| crystal | symmetry | system | functional | E$_{strain}$ [meV atom⁻¹] | uniaxial stress σ (positive in tension) [GPa] |
|---|---|---|---|---|---|
| Be$_{4}$CdS$_{2}$Se$_{3}$ | #44 | +3% strain along [010], no Poisson relaxation | PBEsol | 6.687 | 3.945 |